Computed values

r²SCAN+rVV10 predicts that the etch step *ZrF4 + HCl(g) → *ZrF4-Cl + H (on 1 O), where Cl is shared with Zr (HCl splitting its H-Cl bond) on fluorinated monoclinic ZrO<sub>2</sub>(-111), with 18.0 F per nm² (Zr site with starting neighbours O 1.97, O 1.99, O 2.24, F 2.02, F 2.07, F 2.16, F 2.36 Å, cell area 1.33 nm²) (remark: not checked against measurements; the product is barely a minimum; the surface is metastable, as it has a lower form) has a relative energy of the product (separated reactants = 0) of 1.02 eV.

HISS gives a Ga vacancy near the interface of a HfO<sub>2</sub> layer on a GaAs(110) substrate (in GaAs, 5.0 Å off interface 2, lower face (110) of GaAs against HfO<sub>2</sub>, bonded to 4 As) (remark: one site in one model; shallow levels aren't counted; the defect moves or rebonds away from this site) an equilibrium charge state with E<sub>F</sub> = E<sub>VBM</sub> of GaAs of 3 e and a lowest-energy charge state with the Fermi level at the GaAs CBM of -3 e.

HSE06 ΔSCF predicts that an O atom (bonded to 3 Al at 1.77 to 1.82 Å; 1.4 Å into the amorphous Al2O3 from the interface) in a stack of amorphous InGaZnO<sub>4</sub> with an amorphous Al<sub>2</sub>O<sub>3</sub> overlayer (remark: atoms' shifts narrowly missed their lab check; one small model of the interface) has an O 1s chemical shift from the average binding energy in the bulk-like region of the amorphous Al<sub>2</sub>O<sub>3</sub> of 0.78 eV.

r²SCAN on HSE06 geometries gives F on O's site next to W on Hf's site in HfZrO4 (space group Pc) (polar orthorhombic phase, Hf and Zr in alternate (001) planes, charge -1, spin 1, on the O site with 2 Hf and 1 Zr at a mean 2.11 Å, about C1 symmetry, nucleus: W with 5 O at 2.05 to 2.25 Å, 1 F at 2.32 Å and 1 Zr at 2.81 Å, part of the defect and with the most spin) (remark: transition-metal guests' couplings missed their lab check; the orbital term is left out, and may be large; the isotropic part lacks core polarization; in a test radical the isotropic part was over 25% off the all-electron value) an anisotropic ¹⁸³W hyperfine coupling constant b (A∥ = a + 2b) of 6.51 MHz.